Computed values

Formula; Space group; Case; Functional; Remark; Result; expt.
SnTiSe2S2; -; 2D sheet, on the lattice of ZrSnSe2S2; PBEsol; -; D(E) averaged from about 0.2 eV below to about 0.2 eV above E_F 0.172 states/eV per atom; -
AlGa3Sb3As; R3m; -; LAK; doubtful; D(E) averaged from about 0.2 eV below to about 0.2 eV above E_F 0.009 states/eV per atom; -
WTiN; Cm; -2.25% biaxial strain in the (001) plane, other dimensions held; rev-vdW-DF2; -; D(E) averaged from about 0.2 eV below to about 0.2 eV above E_F 0.348 states/eV per atom; -
SnCuAgSe3; Cm; +1.5% uniaxial strain along [100]; LDA; doubtful; D(E) averaged from about 0.2 eV below to about 0.2 eV above E_F 0.095 states/eV per atom; -
Sn2PbBaSe6; P4/mmm; -; PBE; -; D(E) averaged from about 0.2 eV below to about 0.2 eV above E_F 0.409 states/eV per atom; -
bcc Al; -; -; r²SCAN; -; "D(E) averaged from about 0.2 eV below to about 0.2 eV above E_F 0.382 states/eV per atom; total energy with respect to the P63/mmc structure 96.11 meV atom⁻¹"; -
NbZrO4; P-4m2; -; AM05; -; D(E) averaged from about 0.2 eV below to about 0.2 eV above E_F 0.632 states/eV per atom; -
monteponite (CdO); -; -; TPSS; -; "D(E) averaged from about 0.2 eV below to about 0.2 eV above E_F 0.201 states/eV per atom; average Fermi velocity 2.285 10⁵ m/s"; -
W2CSi; R-3m; -; PBE; -; "D(E) averaged from about 0.2 eV below to about 0.2 eV above E_F 0.665 states/eV per atom; average Fermi velocity 4.915 10⁵ m/s"; -
delta-WN; -; -0.8% biaxial strain in the (0001) plane; PBEsol; -; "D(E) averaged from about 0.2 eV below to about 0.2 eV above E_F 0.499 states/eV per atom; average Fermi velocity 7.303 10⁵ m/s; elastic strain energy 3.097 meV atom⁻¹; ⟨σ_∥⟩ (tension positive) -6.151 GPa"; -
FeSi; F-43m; -; revPBE; -; "D(E) averaged from about 0.2 eV below to about 0.2 eV above E_F 1.518 states/eV per atom; average Fermi velocity 1.988 10⁵ m/s; spin polarization ratio near the Fermi energy -69.91 %; maximum local spin moment 1.073 Bohr magnetons"; -
Cd3MnAs2I2; P3m1; -1% uniaxial strain along [1-100]; PBEsol; doubtful; "D(E) averaged from about 0.2 eV below to about 0.2 eV above E_F 0.137 states/eV per atom; spin polarization ratio near the Fermi energy -46.69 %"; -
Ru2LaSi2; I4/mmm; -; PBEsol; -; "D(E) averaged from about 0.2 eV below to about 0.2 eV above E_F 0.440 states/eV per atom; free-carrier plasma energy averaged over all directions 4.325 eV; intraband plasma energy for polarisation parallel to the basal plane 3.440 eV; unscreened plasma frequency along c 5.697 eV; directionally averaged resistivity–mean free path product 15.28 10⁻¹⁶ Ω m²; basal-plane resistivity scaling figure of merit (ρ_0λ) 23.34 10⁻¹⁶ Ω m²"; -
Ru3LaSi2; P6/mmm; on the lattice of ThRu3Si2; PBEsol; -; D(E) averaged from about 0.2 eV below to about 0.2 eV above E_F 0.906 states/eV per atom; -
VTaC2; R-3m; -; PBE; -; "D(E) averaged from about 0.2 eV below to about 0.2 eV above E_F 0.419 states/eV per atom; average Fermi velocity 4.799 10⁵ m/s"; -
famatinite Cu3SbS4; -; +1.5% biaxial strain in the (100) plane; r²SCAN; -; "D(E) averaged from about 0.2 eV below to about 0.2 eV above E_F 0.151 states/eV per atom; elastic strain energy 2.082 meV atom⁻¹; ⟨σ_∥⟩ (tension positive) 1.216 GPa"; -
MgZn; P-6m2; -; PBE; -; "D(E) averaged from about 0.2 eV below to about 0.2 eV above E_F 0.317 states/eV per atom; average Fermi velocity 11.14 10⁵ m/s; total energy with respect to the P63/mmc structure 63.22 meV atom⁻¹"; -
Rh3NdC; Pm-3m; +0.75% biaxial strain in the (001) plane; r²SCAN; doubtful; D(E) averaged from about 0.2 eV below to about 0.2 eV above E_F 0.154 states/eV per atom; -
WVN2; P63/mmc; -; LDA; -; D(E) averaged from about 0.2 eV below to about 0.2 eV above E_F 0.274 states/eV per atom; -
B2 AgMg; -; -; PBEsol; -; "D(E) averaged from about 0.2 eV below to about 0.2 eV above E_F 0.280 states/eV per atom; average Fermi velocity 12.72 10⁵ m/s; Voigt–Reuss–Hill shear modulus 31.84 GPa; VRH Young's modulus 83.42 GPa; elastic constant C11 90.99 GPa; elastic constant C12 64.15 GPa"; C11 = 83.8 GPa (beta', single crystal, 300 K), C12 = 57.65 GPa (beta', single crystal, 200 K)
Ru3Co3MoW; P-6m2; -; PBE; -; D(E) averaged from about 0.2 eV below to about 0.2 eV above E_F 0.818 states/eV per atom; -
Sn3Si7; R3m; -; TPSS; -; D(E) averaged from about 0.2 eV below to about 0.2 eV above E_F 0.051 states/eV per atom; -
Pt3PdSiGe3; Pm; +1.6% biaxial strain in the (010) plane, other dimensions held; r²SCAN; -; D(E) averaged from about 0.2 eV below to about 0.2 eV above E_F 0.242 states/eV per atom; -
Pd; Im-3m; -; PW91; -; "D(E) averaged from about 0.2 eV below to about 0.2 eV above E_F 1.355 states/eV per atom; average Fermi velocity 4.455 10⁵ m/s; energy relative to the face-centred cubic (fcc) structure 43.61 meV atom⁻¹"; -